triclinic copper(II) orthovanadate in P-1, #2, Hf_V center, 1/4 substitution by DFT-PBEsol (remark: doubtful: the cells may be in different spin or electronic states, so their differences needn't come from the stated change) -> near-Fermi-level density of states (DOS, window half-width ≈ 0.4 eV) 0.336 states/eV per atom, maximum atom-resolved spin moment 0.561 μB
tetragonal Cr1 Mn1 Ta2 V2 in P4mm, #99 by MS-B86bl -> near-Fermi-level density of states (DOS, window half-width ≈ 0.4 eV) 0.802 states/eV per atom